## NF3 adsorbed on bare rutile-phase SnO2(110), coverage 0.78 per nm², reacted: split into NO (with O from the surface, unbound) and 3 × F (on Sn), 3 F-N bonds opened
HSE06-D3//r2SCAN+rVV10 results
remark: not checked against measurements; depends on the slab's thickness; other products may be lower
ΔE_ads, reactive, from the gas phase (exothermic < 0): -6.09 eV